Computed values

| Formula | Case | Functional | Remark | Result |
|---|---|---|---|---|
| low quartz (SiO₂) | Ge_Si–Hᵢ pair, ground-state configuration in each charge state | HSE06 hybrid DFT | not checked against measurements | formation energy relative to the unstrained crystal at -1.5% hydrostatic volume strain, charge +1, Fermi energy at the valence band edge 1 meV; formation energy relative to the unstrained crystal at +1.5% hydrostatic volume strain, charge +1, Fermi energy at the valence band edge 4 meV; ΔE_form (-2% biaxial strain, (001) plane, q = +1, EF at VBM) -6 meV; ΔE_form (+2% biaxial strain, (001) plane, q = +1, EF at VBM) 24 meV; strain-induced shift in formation energy for the lowest-energy defect orientation, uniaxial stress along [100], -1% strain, q = +1, EF = E_VBM -10 meV; strain-induced shift in formation energy for the lowest-energy defect orientation, uniaxial stress along [100], +1% strain, q = +1, EF = E_VBM -1 meV |
| 3C-SiC | B_Si–C_Si pair, ground-state configuration in each charge state | HSE06 hybrid DFT | not checked against measurements | hydrostatic strain-induced shift in formation energy for charge state q = 0 at ΔV/V = -1.5% -303 meV; hydrostatic strain-induced shift in formation energy for charge state q = 0 at ΔV/V = +1.5% 289 meV; E_f(ε) − E_f(0) for charge state q = 0, biaxial strain ε = -2% in the (001) plane, most favorable orientation -601 meV; E_f(ε) − E_f(0) for charge state q = 0, biaxial strain ε = +2% in the (001) plane, most favorable orientation 409 meV; change in defect formation energy at -1% strain under uniaxial stress along [110] for charge state 0, most favorable orientation -181 meV; change in defect formation energy at +1% strain under uniaxial stress along [110] for charge state 0, most favorable orientation 63 meV |
| GaN | Be_Ga–Si_Ga pair, ground-state configuration in each charge state | HSE06 hybrid DFT | not checked against measurements | hydrostatic strain-induced shift in formation energy for charge state q = 0 at ΔV/V = -1.5% -238 meV; hydrostatic strain-induced shift in formation energy for charge state q = 0 at ΔV/V = +1.5% 226 meV; formation energy at -2% (001) biaxial strain relative to the unstrained crystal, q = 0 -538 meV; formation energy at +2% (001) biaxial strain relative to the unstrained crystal, q = 0 476 meV; change in defect formation energy at -1% strain under uniaxial stress along [100] for charge state 0, most favorable orientation -89 meV; change in defect formation energy at +1% strain under uniaxial stress along [100] for charge state 0, most favorable orientation 82 meV |